Calculated properties

| Formula | Space group | System | Theory | Remark | Result |
|---|---|---|---|---|---|
| wurtzite gallium(III) nitride | P63mc | vacancy–Sc defect pair (V_N–Sc_Ga), total magnetic moment 1 μB for q = +2 and 0 μB for q = +1 | HSE06 + one-dimensional multiphonon theory | such values missed their lab check badly, and real capture can be far faster | hole capture cross-section σp at 300 K via direct multiphonon emission, defect charge q = +1 before capture 9.9e-18 cm²; hole capture cross-section σp at 150 K via direct multiphonon emission, defect charge q = +1 before capture 9.6e-19 cm²; hole capture cross-section σp at 450 K via direct multiphonon emission, defect charge q = +1 before capture 2.8e-17 cm²; hole trapping coefficient at 300 K via direct multiphonon emission, trap charge state +1 prior to capture 1e-10 cm³/s; apparent activation energy Eσ for hole capture at charge +1, from the cross-section near 300 K 0.07 eV |
| gaseous CdH2 | - | name: cadmium dihydride | PBE0-D3(BJ)//ωB97X-D3(BJ) | not checked against measurements; the ion is at best metastable | EA_adiab -0.13 eV; anion VDE 0.33 eV |
| wurtzite BeO with Mg on 4.17% of the cation sites | - | stress-free, one quasi-random Be46Mg2O48 cell, single domain | DFT (PBEsol) | not checked against measurements | piezoelectric stress coefficient e33 0.55 C/m²; piezoelectric stress coefficient e31 -0.28 C/m²; piezoelectric stress coefficient e15 -0.12 C/m²; e31,f -0.40 C/m² |
| monoclinic HfO2(001) film with Ti3AlC(001) top and bottom electrodes | - | interstitial N (0.4 Å outside the electrode's outer plane; nearest its centre are N at 0.0 Å, Al at 2.0 Å and Al at 2.0 Å) in a stack | PBEsol on r²SCAN geometries | atoms' shifts narrowly missed their lab check; one small model of the interface; the stack's own moments are left out | initial-state O 1s core-level shift (CLS) in binding energy due to the defect for a single atom at 2.9 Å from its centre (higher in value of 2 inequivalent sites there) -0.11 eV; defect-induced initial-state ΔEB(O 1s) for one atom at a distance of 3.0 Å from the defect center -0.06 eV; defect-induced initial-state ΔEB(O 1s) for one atom at a distance of 3.1 Å from the defect center -0.01 eV; defect-induced initial-state ΔEB(C 1s) for one atom at a distance of 3.1 Å from the defect center 0.01 eV; defect-induced initial-state ΔEB(C 1s) for one atom at a distance of 3.2 Å from the defect center 0.01 eV; defect-induced initial-state ΔEB(O 1s) for one atom at a distance of 3.2 Å from the defect center -0.05 eV |